First-principles data

β-phase Si3N4(0001), clean and reconstructed, one impact of a neutral 25 eV Ne atom, incident along the normal, aimed at a point 0.1 Å from the highest Si atom, on a line that passes 0.10 Å from Si 0.6 Å below the top and 1.66 Å from N at the top, slab at 0 K by r²SCAN molecular dynamics (remark: one trajectory, not a mean) => end-of-run kinetic energy of the non-escaping atoms at t = 191 fs 4.96 eV, ΔE_pot at end of run (191 fs) 6.22 eV, energy transferred to the surrounding solid, modelled by damping, over the full 191 fs trajectory 9.04 eV